{"compound": "4H-carborundum", "system": "C monovacancy complexed with a B atom occupying a C lattice site, lowest-energy configuration for each charge state", "method": "HSE06", "remark": "not checked against measurements", "change in formation energy at a hydrostatic volume change of -1.5% (charge -1, Fermi level at the valence band top) [meV]": 50, "change in formation energy at a hydrostatic volume change of +1.5% (charge -1, Fermi level at the valence band top) [meV]": -60, "change in formation energy at -2% biaxial strain in the (001) plane (charge -1, Fermi level at the valence band top) [meV]": -101, "change in formation energy at +2% biaxial strain in the (001) plane (charge -1, Fermi level at the valence band top) [meV]": -256, "change in formation energy at -1% strain under uniaxial stress along [100] in the most favourable orientation (charge -1, Fermi level at the valence band top) [meV]": -205, "change in formation energy at +1% strain under uniaxial stress along [100] in the most favourable orientation (charge -1, Fermi level at the valence band top) [meV]": -140}
{"compound": "hexagonal gallium mononitride", "system": "F atom occupying a N lattice site, lowest-energy configuration for each charge state", "method": "HSE06", "remark": "not checked against measurements", "change in formation energy at a hydrostatic volume change of -1.5% (charge +2, Fermi level at the valence band top) [meV]": 125, "change in formation energy at a hydrostatic volume change of +1.5% (charge +2, Fermi level at the valence band top) [meV]": -125, "change in formation energy at -2% biaxial strain in the (001) plane (charge +2, Fermi level at the valence band top) [meV]": 381, "change in formation energy at +2% biaxial strain in the (001) plane (charge +2, Fermi level at the valence band top) [meV]": -128, "change in formation energy at -1% strain under uniaxial stress along [100] in the most favourable orientation (charge +2, Fermi level at the valence band top) [meV]": 139, "change in formation energy at +1% strain under uniaxial stress along [100] in the most favourable orientation (charge +2, Fermi level at the valence band top) [meV]": 4}
{"compound": "monoclinic hafnium(IV) oxide", "system": "interstitial Li complexed with an Al atom occupying a Hf lattice site, lowest-energy configuration for each charge state", "method": "HSE06", "remark": "the supercell may bias an open shell's anisotropy; not checked against measurements", "change in formation energy at a hydrostatic volume change of -1.5% (charge +1, Fermi level at the valence band top) [meV]": -32, "change in formation energy at a hydrostatic volume change of +1.5% (charge +1, Fermi level at the valence band top) [meV]": 12, "change in formation energy at -2% biaxial strain in the (001) plane (charge +1, Fermi level at the valence band top) [meV]": -310, "change in formation energy at +2% biaxial strain in the (001) plane (charge +1, Fermi level at the valence band top) [meV]": 168, "change in formation energy at -1% strain under uniaxial stress along [100] (charge +1, Fermi level at the valence band top) [meV]": -58, "change in formation energy at +1% strain under uniaxial stress along [100] (charge +1, Fermi level at the valence band top) [meV]": 52}
{"compound": "wurtzite aluminium nitride", "system": "Ti atom occupying an Al lattice site complexed with a Li atom occupying an Al lattice site, lowest-energy configuration for each charge state", "method": "HSE06", "remark": "not checked against measurements", "change in formation energy at a hydrostatic volume change of -1.5% (charge -1, Fermi level at the valence band top) [meV]": 97, "change in formation energy at a hydrostatic volume change of +1.5% (charge -1, Fermi level at the valence band top) [meV]": -104, "change in formation energy at -2% biaxial strain in the (001) plane (charge -1, Fermi level at the valence band top) [meV]": 487, "change in formation energy at +2% biaxial strain in the (001) plane (charge -1, Fermi level at the valence band top) [meV]": -572, "change in formation energy at -1% strain under uniaxial stress along [100] in the most favourable orientation (charge -1, Fermi level at the valence band top) [meV]": 89, "change in formation energy at +1% strain under uniaxial stress along [100] in the most favourable orientation (charge -1, Fermi level at the valence band top) [meV]": -113}
{"compound": "beta-Ga2O3", "space_group": "C2/m", "system": "Li on Ga's site next to interstitial H, in its lowest form at each charge", "method": "HSE06", "remark": "the supercell may bias an open shell's anisotropy; not checked against measurements", "change in formation energy at a hydrostatic volume change of -1.5% (charge +1, Fermi level at the valence band top) [meV]": 69, "change in formation energy at a hydrostatic volume change of +1.5% (charge +1, Fermi level at the valence band top) [meV]": -75, "change in formation energy at -2% biaxial strain in the (001) plane (charge +1, Fermi level at the valence band top) [meV]": 272, "change in formation energy at +2% biaxial strain in the (001) plane (charge +1, Fermi level at the valence band top) [meV]": -246, "change in formation energy at -1% strain under uniaxial stress along [100] (charge +1, Fermi level at the valence band top) [meV]": 101, "change in formation energy at +1% strain under uniaxial stress along [100] (charge +1, Fermi level at the valence band top) [meV]": -102}
{"compound": "diamond (carbon)", "system": "Mg substitutional complexed with a B substitutional, lowest-energy configuration for each charge state", "method": "HSE06", "change in formation energy at a hydrostatic volume change of -1.5% (charge 0) [meV]": 477, "change in formation energy at a hydrostatic volume change of +1.5% (charge 0) [meV]": -472, "change in formation energy at -2% biaxial strain in the (001) plane in the most favourable orientation (charge 0) [meV]": 958, "change in formation energy at +2% biaxial strain in the (001) plane in the most favourable orientation (charge 0) [meV]": -1238, "change in formation energy at -1% strain under uniaxial stress along [110] in the most favourable orientation (charge 0) [meV]": 240, "change in formation energy at +1% strain under uniaxial stress along [110] in the most favourable orientation (charge 0) [meV]": -350}
{"compound": "C-type yttrium sesquioxide", "system": "interstitial H complexed with a F atom occupying an O lattice site, lowest-energy configuration for each charge state", "method": "HSE06", "remark": "not checked against measurements", "change in formation energy at a hydrostatic volume change of -1.5% (charge 0) [meV]": 56, "change in formation energy at a hydrostatic volume change of +1.5% (charge 0) [meV]": -57, "change in formation energy at -2% biaxial strain in the (001) plane in the most favourable orientation (charge 0) [meV]": 70, "change in formation energy at +2% biaxial strain in the (001) plane in the most favourable orientation (charge 0) [meV]": -76, "change in formation energy at -1% strain under uniaxial stress along [110] in the most favourable orientation (charge 0) [meV]": 5, "change in formation energy at +1% strain under uniaxial stress along [110] in the most favourable orientation (charge 0) [meV]": -27}
{"compound": "alpha-Al2O3", "space_group": "R-3c", "system": "C on O's site next to interstitial H, in its lowest form at each charge", "method": "HSE06", "remark": "not checked against measurements", "change in formation energy at a hydrostatic volume change of -1.5% (charge -1, Fermi level at the valence band top) [meV]": 196, "change in formation energy at a hydrostatic volume change of +1.5% (charge -1, Fermi level at the valence band top) [meV]": -194, "change in formation energy at -2% biaxial strain in the (001) plane (charge -1, Fermi level at the valence band top) [meV]": 321, "change in formation energy at +2% biaxial strain in the (001) plane (charge -1, Fermi level at the valence band top) [meV]": -531, "change in formation energy at -1% strain under uniaxial stress along [100] in the most favourable orientation (charge -1, Fermi level at the valence band top) [meV]": 49, "change in formation energy at +1% strain under uniaxial stress along [100] in the most favourable orientation (charge -1, Fermi level at the valence band top) [meV]": -99}
{"compound": "Si2N2O", "space_group": "Cmc21", "system": "P on Si's site, in its lowest form at each charge", "method": "HSE06", "remark": "not checked against measurements", "change in formation energy at a hydrostatic volume change of -1.5% (charge +1, Fermi level at the valence band top) [meV]": -105, "change in formation energy at a hydrostatic volume change of +1.5% (charge +1, Fermi level at the valence band top) [meV]": 99, "change in formation energy at -2% biaxial strain in the (001) plane (charge +1, Fermi level at the valence band top) [meV]": -258, "change in formation energy at +2% biaxial strain in the (001) plane (charge +1, Fermi level at the valence band top) [meV]": 215, "change in formation energy at -1% strain under uniaxial stress along [100] (charge +1, Fermi level at the valence band top) [meV]": -57, "change in formation energy at +1% strain under uniaxial stress along [100] (charge +1, Fermi level at the valence band top) [meV]": 58}
{"compound": "α-quartz silicon(IV) oxide", "system": "Pb atom occupying a Si lattice site, lowest-energy configuration for each charge state", "method": "HSE06", "remark": "a doubtful state; not checked against measurements", "change in formation energy at a hydrostatic volume change of -1.5% (charge -2, Fermi level at the valence band top) [meV]": 97, "change in formation energy at a hydrostatic volume change of +1.5% (charge -2, Fermi level at the valence band top) [meV]": -98, "change in formation energy at -1% strain under uniaxial stress along [100] in the most favourable orientation (charge -2, Fermi level at the valence band top) [meV]": 29, "change in formation energy at +1% strain under uniaxial stress along [100] in the most favourable orientation (charge -2, Fermi level at the valence band top) [meV]": -148}
{"compound": "diamond cubic Si", "space_group": "Fd-3m", "system": "interstitial H next to interstitial H, in its lowest form at each charge", "method": "HSE06", "change in formation energy at a hydrostatic volume change of -1.5% (charge 0) [meV]": 45, "change in formation energy at a hydrostatic volume change of +1.5% (charge 0) [meV]": -44, "change in formation energy at -2% biaxial strain in the (001) plane in the most favourable orientation (charge 0) [meV]": 74, "change in formation energy at +2% biaxial strain in the (001) plane in the most favourable orientation (charge 0) [meV]": -77, "change in formation energy at -1% strain under uniaxial stress along [110] in the most favourable orientation (charge 0) [meV]": 16, "change in formation energy at +1% strain under uniaxial stress along [110] in the most favourable orientation (charge 0) [meV]": -19}
{"compound": "WC-type tantalum(III) nitride", "system": "W atom occupying a Ta lattice site", "method": "PBEsol", "remark": "a doubtful electronic state; not checked against measurements", "change in formation energy at a hydrostatic volume change of -1.5% [meV]": -54, "change in formation energy at a hydrostatic volume change of +1.5% [meV]": 53, "change in formation energy at -2% biaxial strain in the (001) plane [meV]": -110, "change in formation energy at +2% biaxial strain in the (001) plane [meV]": 94, "change in formation energy at -1% strain under uniaxial stress along [100] [meV]": -15, "change in formation energy at +1% strain under uniaxial stress along [100] [meV]": 22}
{"compound": "β-trisilicon tetranitride", "system": "interstitial H complexed with a N monovacancy, lowest-energy configuration for each charge state", "method": "HSE06", "remark": "not checked against measurements", "change in formation energy at a hydrostatic volume change of -1.5% (charge +2, Fermi level at the valence band top) [meV]": 70, "change in formation energy at a hydrostatic volume change of +1.5% (charge +2, Fermi level at the valence band top) [meV]": -82, "change in formation energy at -2% biaxial strain in the (001) plane (charge +2, Fermi level at the valence band top) [meV]": 218, "change in formation energy at -1% strain under uniaxial stress along [100] in the most favourable orientation (charge +2, Fermi level at the valence band top) [meV]": 15, "change in formation energy at +1% strain under uniaxial stress along [100] in the most favourable orientation (charge +2, Fermi level at the valence band top) [meV]": -63}
{"compound": "B2 RuAl", "space_group": "Pm-3m", "system": "vacancy of Al", "method": "PBEsol", "remark": "not checked against measurements", "change in formation energy at a hydrostatic volume change of -1.5% [meV]": -130, "change in formation energy at a hydrostatic volume change of +1.5% [meV]": 120, "change in formation energy at -2% biaxial strain in the (001) plane [meV]": -228, "change in formation energy at +2% biaxial strain in the (001) plane [meV]": 107, "change in formation energy at -1% strain under uniaxial stress along [100] [meV]": -36, "change in formation energy at +1% strain under uniaxial stress along [100] [meV]": 24}
{"compound": "c-diindium trioxide", "system": "Ir atom occupying an In lattice site, lowest-energy configuration for each charge state", "method": "HSE06", "remark": "the supercell may bias an open shell's anisotropy; not checked against measurements", "change in formation energy at a hydrostatic volume change of -1.5% (charge +2, Fermi level at the valence band top) [meV]": -52, "change in formation energy at a hydrostatic volume change of +1.5% (charge +2, Fermi level at the valence band top) [meV]": 46, "change in formation energy at -2% biaxial strain in the (001) plane in the most favourable orientation (charge +2, Fermi level at the valence band top) [meV]": -32, "change in formation energy at +2% biaxial strain in the (001) plane in the most favourable orientation (charge +2, Fermi level at the valence band top) [meV]": 66, "change in formation energy at -1% strain under uniaxial stress along [110] in the most favourable orientation (charge +2, Fermi level at the valence band top) [meV]": -26, "change in formation energy at +1% strain under uniaxial stress along [110] in the most favourable orientation (charge +2, Fermi level at the valence band top) [meV]": -4}
{"compound": "InGaZnO4 (indium gallium zinc oxide)", "space_group": "No. 10", "system": "In monovacancy complexed with a Hf atom occupying an In lattice site, ordered-cation model, ground-state structure for each q", "method": "HSE06", "remark": "the supercell may bias an open shell's anisotropy; not checked against measurements", "change in formation energy at a hydrostatic volume change of -1.5% (charge -1, Fermi level at the valence band top) [meV]": 9, "change in formation energy at a hydrostatic volume change of +1.5% (charge -1, Fermi level at the valence band top) [meV]": -20, "change in formation energy at -2% biaxial strain in the (001) plane (charge -1, Fermi level at the valence band top) [meV]": -129, "change in formation energy at +2% biaxial strain in the (001) plane (charge -1, Fermi level at the valence band top) [meV]": 8, "change in formation energy at -1% strain under uniaxial stress along [100] (charge -1, Fermi level at the valence band top) [meV]": -28, "change in formation energy at +1% strain under uniaxial stress along [100] (charge -1, Fermi level at the valence band top) [meV]": 18}